Computed values

TaIr₈Al₂₇ (#8), near configuration by HSEsol → DOS within ~0.4 eV of EF 0.122 states/eV per atom
In₃Ga₂Te₅ (#139), (100) surface, thickness t = 8.6 Å by LDA (remark: doubtful) → DOS within ~0.2 eV of EF 0.369 states/eV per atom
Ru4Al (I4/m) by r2SCAN → a-axis lattice constant 6.021 Å, lattice parameter c 3.776 Å, ρ 10.46 g/cm3, average nearest-neighbor distance ⟨dNN⟩ 2.648 Å, average nearest-neighbor distance around Al (CN = 12) 2.694 Å
Cs₂SnHg₂Te₄ (#2), neutral missing Hg atom, 36-atom cell, μi = μi(pure element) by HSE06 (remark: doubtful: it includes the strain energy of another functional's geometry) → formation enthalpy 0.5 eV
Cu₃Al₄ (#160) by EAM (force field) → lowest optical-branch frequency at the BZ center (negative for an imaginary mode) 58.06 cm⁻¹
Cd₃S₂Te (#156), (112̄0) surface, thickness t = 10.7 Å by PBEsol → E_vac − E_CBM 4.3 eV
Au₄Cu (#139), (101) surface, thickness t = 8.5 Å by r2SCAN → average nearest-neighbor distance ⟨dNN⟩ 2.703 Å, slab thickness between the outermost nuclei 7.777 Å, min. internuclear distance 2.583 Å
Ta4SnC2As (P-6m2), neutral Ta interstitial, 32-atom cell, from the pure elements by SevenNet-l3i5 (machine-learned potential) → formation enthalpy 5.2 eV
LiScPdSn (F-43m), (110) surface, 11.4 Å film by MGGAC → electron work function 2.9 eV
Zr₅Rh₄Cu (#123), (110) surface, thickness t = 9.3 Å by SG4 (remark: doubtful: it includes the strain energy of another functional's geometry) → surface energy per unit area 1.7 J/m2
Ni₂CuAl₄ (#12), Pd substitutional on Ni (site 2 of 2), dopant: Pd, 12.5% by r2SCAN → DOS within ~0.4 eV of EF 0.288 states/eV per atom
Mg₅Cd₃S₈ (#81), neutral interstitial Mg, 32-atom cell, μi = μi(pure element) by HSE06 → formation enthalpy 2.1 eV
pyrochlore calcium pyroniobate, Fe substitutional on Nb, on 1 of 8 sublattice sites by PBE0 (remark: doubtful) → theoretical largest spacing between adjacent energy levels near the Fermi level 1.405 eV; vs expt.: undoped Ca2Nb2O7 (phase not stated): band gap 4.3 eV (powder)
Mg₂CuF₈ (#12) by SevenNet-l3i5 (machine-learned potential) → ΔEf -2.4 eV/atom
RuSnPb (#46) by HSE06 → atomic volume 20 Å³/atom
Sc₆P₂S₃O (#2), neutral missing Sc atom (next to 3 P and 3 S), 36-atom simulation cell by PBEsol → DOS within ~0.4 eV of EF 0.351 states/eV per atom
KNiAu3C6N6 (P312), neutral N-on-C antisite, 34-atom cell, from the pure elements by HSE06 (remark: doubtful: it includes the strain energy of another functional's geometry) → formation enthalpy 1.1 eV
orthorhombic SiSe2 (Ibam), Cu substituting for Si, 1 in 12 by r2SCAN+D3(BJ) → a-axis lattice constant 5.931 Å, length of lattice vector b 9.465 Å, lattice parameter c 5.906 Å, average bond length at the dopant site (4 nearest neighbors) 2.323 Å, volumetric strain based on volume per atom -1.447 %
BaSb₂ (#141) by SOGGA → DOS within ~0.4 eV of EF 0.506 states/eV per atom
TiPt7 (C2/m), Mo substituting for Ti, 1 in 4 by r2SCAN → a-axis lattice constant 5.559 Å, length of lattice vector b 5.559 Å, lattice parameter c 8.351 Å, average bond length at the dopant site (12 nearest neighbors) 2.743 Å, volumetric strain based on volume per atom 0.196 %
NiAs-type aluminum arsenide (#194), Mn substitutional on Al, on 1 of 18 sublattice sites by MACE-MPA-0 (machine-learned potential) → ΔE_sub 0.1 eV
Ta₃W₃Mo₂ (#71) by PET-OMat-S (machine-learned potential) → ΔEf -0.1 eV/atom
Y₄BiTe₃ (#65) by WC → theoretical Eg 0.0 eV
Sc₂RuNi (#225), neutral antisite Ni on the Ru sublattice, 32-atom simulation cell by WC → DOS within ~0.4 eV of EF 0.518 states/eV per atom
Co₂NiB (#82), (100) surface, thickness t = 8.4 Å by HISS → theoretical Eg 0.0 eV
NaLiZnSe2 (C2/m), (110) surface, 7.6 Å film by PBEsol+D3(BJ) (remark: doubtful: it includes the strain energy of another functional's geometry) → surface energy per unit area 0.8 J/m2
V₃CoNi₂Si₃ (#156), neutral antisite Si on the Ni sublattice (next to 1 Si and 7 V), 36-atom cell, μi = μi(pure element) by HSE06 (remark: doubtful: it includes the strain energy of another functional's geometry) → formation enthalpy -1.4 eV
Zr₆RhAl₂ (#189) by HSE06 → DOS within ~0.4 eV of EF 0.794 states/eV per atom
LaAl₂Ge₂ (#164) by LDA → DOS within ~0.2 eV of EF 0.376 states/eV per atom
Hf₄InSn (#124) by PBEsol → bulk elastic modulus 118 GPa
Zr₃PtPd₂Zn₃ (#157), In substitutional on Pd, on 1 of 6 sublattice sites by LDA → DOS within ~0.4 eV of EF 0.692 states/eV per atom
Ti₁₂PtIn₃ (#123), neutral missing Ti atom (site 2 of 5), 32-atom cell, μi = μi(pure element) by HSE06 (remark: doubtful: it includes the strain energy of another functional's geometry) → formation enthalpy 1.6 eV